First-principles data

formula, space group, case, method, remark, result
MoP (molybdenum monophosphide), P6̄m2, "neutral molybdenum vacancy (VMo), element-rich limits at μ_i = μ_i(pure element) or where a vacancy formation energy reaches zero, other compounds neglected", optB86b-vdW on r2SCAN geometries, not checked against measurements, defect formation energy (Mo-rich) 2.24 eV; defect formation energy (P-rich) 0.87 eV
an interstitial N2 molecule in amorphous In-Ga oxide (In:Ga = 1:2), -, "at a site beside a void where it rests at charge 0 as an N2 molecule, with N bonded to no metal, and N bonded to no metal, Fermi level at the conduction band minimum, against N2 gas", HSE06 (relaxed in HSE06), a learned potential made the glass; not checked against measurements; without dispersion; one site in one model, charged-state formation energy (q = 0) 1.60 eV
RhH(CO)2 adsorbed on Rh(111), -, -, RPBE//rev-vdW-DF2, the same calculation in rev-vdW-DF2 missed its lab check, "energy of formation from Rh(s), CH₄(g), H₂O(g) and H₂(g) 3.13 eV"
"SiOH(ads) on Si-terminated MoSi₂(112), tetragonal phase", -, -, RPBE//rev-vdW-DF2, the same calculation in rev-vdW-DF2 missed its lab check; the surface itself rearranges, "E_form (ref. H₂O(g), SiH₄(g), H₂(g)) -0.48 eV"
CH3O adsorbed on Ni/Si-terminated NiSi(111), -, -, RPBE//rev-vdW-DF2, the same calculation in rev-vdW-DF2 missed its lab check, "E_form (ref. CH₄(g), H₂O(g), H₂(g)) 0.23 eV"
CH₃CH₂CH₂* on Pt(111), -, -, rev-vdW-DF2, this method missed its lab check, formation energy relative to CH₄(g) and H₂(g) 1.24 eV
adsorbed SiH₃SiHSiH₃ on the silicon-terminated (111) surface of CoSi₂ already bearing 6.3 CH₂CHCH₂ per square nanometer, -, surface cell area 1.12 nm², rev-vdW-DF2, this method missed its lab check on clean surfaces; the surface itself rearranges; an adsorbed state may be short-lived; the search may have missed a lower arrangement of the layer, formation energy relative to SiH₄(g) and H₂(g) 1.08 eV
interstitial H near the interface of Al2O3 on GaN(0001), -, "5.1 Å into the GaN from interface 2, the N face, (000-1), of GaN against Al2O3, bonded to 1 N at charge +1, bonded to 3 Ga at charge -1, Fermi level at the VBM of GaN, against H2 molecules", HSE06, one site in one model; not checked against measurements, ΔH_f (q = +1) -0.79 eV; ΔH_f (q = 0) 3.00 eV; ΔH_f (q = -1) 4.94 eV
CH3CHCH adsorbed on Al-terminated θ-CuAl2(001), -, -, optB88-vdW//rev-vdW-DF2, the same calculation in rev-vdW-DF2 missed its lab check, formation energy relative to CH₄(g) and H₂(g) 1.78 eV
CH2CHCHC adsorbed on Ir(111), -, -, r2SCAN+rVV10//rev-vdW-DF2, the same calculation in rev-vdW-DF2 missed its lab check, formation energy relative to CH₄(g) and H₂(g) 3.33 eV
CH₃CCH₂ adsorbed on the Al-terminated Al₃Ti(110) surface, -, -, r2SCAN+rVV10//rev-vdW-DF2, the same calculation in rev-vdW-DF2 missed its lab check, formation energy relative to CH₄(g) and H₂(g) 3.17 eV
CH2CN(CH2)CH2 adsorbed on Si-terminated NiSi2(111), -, -, rev-vdW-DF2, this method missed its lab check, "E_form (ref. CH₄(g), NH₃(g), H₂(g)) 4.44 eV"
"SiHCl₂* on the Si-terminated RhSi(011) surface (MnP structure type, axes b < a < c)", -, -, r2SCAN+rVV10//rev-vdW-DF2, "the same calculation in rev-vdW-DF2 missed its lab check; some starts fell apart, so it may be short-lived", "E_form (ref. HCl(g), SiH₄(g), H₂(g)) -3.23 eV"
Ru(C2H4)Cl3 adsorbed on Ru(0001), -, -, RPBE//rev-vdW-DF2, "the same calculation in rev-vdW-DF2 missed its lab check; some starts fell apart, so it may be short-lived", "energy of formation from Ru(s), CH₄(g), HCl(g) and H₂(g) 0.59 eV"
CH2OH adsorbed on Ni(111), -, -, optB88-vdW//rev-vdW-DF2, the same calculation in rev-vdW-DF2 missed its lab check, "E_form (ref. CH₄(g), H₂O(g), H₂(g)) 1.20 eV"
O vacancy near the interface of amorphous SiO₂ on monolayer MoS₂, -, "in a-SiO₂, 1.8 Å from interface 1, site bonded to 2 Si, E_F at the monolayer MoS₂ VBM, referenced to molecular O₂", HISS, one site in one model; not converged with the cell's size; not checked against measurements, ΔH_f (q = +1) 6.42 eV